Calculated properties

Calculations on Ga2Al4AsSb5 in Pmm2 with MACE-MPA-0 (machine-learned potential) yield a Debye temperature from elastic wave velocities of 261.9 K.
Calculations on Al3Ga2N5 in I-4m2 with DFT-PBEsol yield a Debye temperature from elastic wave velocities of 755.0 K and an orientationally averaged effective hole mass (harmonic average) of 0.622 m_0.
Calculations on Li2SrSe2 in P-3m1 with WC yield a Debye temperature from elastic wave velocities of 309.8 K.
With DFT (r2SCAN), we obtain for the Co-Ni-Cu-Al compound Co2NiCuAl4 in #38 a Debye temperature from elastic wave velocities of 557.9 K.
With DFT-PBEsol, we obtain for RbPbP in P63mc a Debye temperature from elastic wave velocities of 168.3 K.
Calculations on beryllium cadmium telluride (BeCd6Te7) in #146 with DFT-PBEsol yield a Debye temperature from elastic wave velocities of 177.9 K.
With PET-OMAD-S (machine-learned potential), we obtain for the Hf-Mo compound Hf4Mo in #12 a Debye temperature from elastic wave velocities of 180.8 K.
Calculations on the Rh-Ni-Cu-Al compound Rh2NiCuAl4 in #38 (lattice fixed to that of Co2NiCuAl4) with DFT (r2SCAN) yield a Debye temperature from elastic wave velocities of 545.1 K.
Calculations on the Hf-Fe-Ir compound Hf4Fe3Ir in #123 with DFT (r2SCAN) yield a Debye temperature from elastic wave velocities of 295.8 K.
With DFT-PBEsol, we obtain for the Cu-Hg compound Cu5Hg in #65 a Debye temperature from elastic wave velocities of 281.6 K.
Calculations on sodium thorium fluoride (Na2ThF6) in #71 with DFT (r2SCAN) yield a Debye temperature from elastic wave velocities of 291.8 K.
Calculations on cadmium antimonide (CdSb2) in #205 with PET-MAD-S 1.6 (machine-learned potential) yield a Debye temperature from elastic wave velocities of 91.61 K.
Calculations on Ba3Ge2Si2 in #71 with DFT-PBEsol yield a Debye temperature from elastic wave velocities of 226.9 K.
With DFT (LDA), we obtain for the Hf-Fe-Ga compound Hf5Fe4Ga in #123 a Debye temperature from elastic wave velocities of 279.0 K.
With optB88-vdW, we obtain for the V-Cu-Ga compound VCuGa2 in #123 a Debye temperature from elastic wave velocities of 417.9 K.
With DFT-PBEsol, we obtain for As2BiLa4Te in #10 a Debye temperature from elastic wave velocities of 238.4 K.